Simulation summary

methylated amorphous SiO2 (a model of SiOCH), with 2.8 Si-CH3 and 1.4 OH per nm², reaction Ru(tmm)(CO)3 → Ru(tmm)(CO)2* + CO (Ru(tmm)(CO)3 = tricarbonyl(trimethylenemethane)ruthenium) at a full inhibitor layer of HCOOH (bound by HCOOH + OH* → CHO2* + H2O; 1.4 per nm²), less one molecule per cell,, 1.45 nm² cell, gas at 10 Pa by transition-state theory on ωB97M-V//r2SCAN+rVV10 (remark: not checked against measurements; one patch of a glass that a learned potential made; the slab may have a lower form; with estimated vibrations) → Arrhenius desorption energy E_des of the gaseous product, T = 250 °C 0.22 eV, log10 of the first-order rate constant for desorption of the gaseous product in s⁻¹ at 250 °C 11.9